DFT results

Task: estimate the r2SCAN result for Sc5Rh6Cu (Immm).
Answer: average Bader volume of Sc 9.8 Å3, average Bader volume of Rh 21.2 Å3 and average Bader volume of Cu 13.2 Å3

Q: What does r2SCAN+rVV10 give for rhombohedral C3SY8 (R-3m)?
A: The average Bader volume of Y is 23.3 Å3, the average Bader volume of C is 21.8 Å3 and the average Bader volume of S is 26.9 Å3.

Q: What does r2SCAN give for monoclinic In3N3Ta2Ti4 (C2/c)?
A: The average Bader volume of Ti is 10.2 Å3, the average Bader volume of Ta is 15.8 Å3, the average Bader volume of In is 23.0 Å3 and the average Bader volume of N is 11.1 Å3.

Q: What does r2SCAN give for Nb2InC (R-3m)?
A: The average Bader volume of Nb is 14.4 Å3, the average Bader volume of In is 23.6 Å3 and the average Bader volume of C is 11.3 Å3.

Task: estimate the r2SCAN result for Rh2TaIn (P4/mmm).
Answer: average Bader volume of Rh 17.8 Å3, average Bader volume of Ta 13.4 Å3 and average Bader volume of In 15.4 Å3

Task: estimate the r2SCAN result for EuVO4 (I41/a).
Answer: average Bader volume of Eu 14.4 Å3, average Bader volume of V 7.0 Å3 and average Bader volume of O 13.1 Å3

Q: What does r2SCAN+rVV10 give for orthorhombic PPdTe (Pbcn)?
A: The average Bader volume of Pd is 19.7 Å3, the average Bader volume of P is 17.4 Å3 and the average Bader volume of Te is 29.5 Å3.

Q: What does r2SCAN+rVV10 give for orthorhombic GeLaSb (Cmcm)?
A: The average Bader volume of La is 23.2 Å3, the average Bader volume of Ge is 27.2 Å3 and the average Bader volume of Sb is 30.6 Å3.

Task: estimate the r2SCAN result for Zr3GeN2 (P63/mmc).
Answer: average Bader volume of Zr 13.1 Å3, average Bader volume of Ge 22.9 Å3 and average Bader volume of N 12.4 Å3

Task: estimate the r2SCAN result for BaIr4Ga6 (P-6m2).
Answer: average Bader volume of Ba 22.4 Å3, average Bader volume of Ir 21.8 Å3 and average Bader volume of Ga 13.4 Å3

Q: What does r2SCAN give for YbCuSi (P63/mmc)?
A: The average Bader volume of Yb is 15.7 Å3, the average Bader volume of Cu is 17.4 Å3 and the average Bader volume of Si is 22.7 Å3.

Q: What does r2SCAN give for cubic CuGaMnNi (F-43m)?
A: The average Bader volume of Mn is 11.0 Å3, the average Bader volume of Ni is 13.2 Å3, the average Bader volume of Cu is 12.5 Å3 and the average Bader volume of Ga is 13.0 Å3.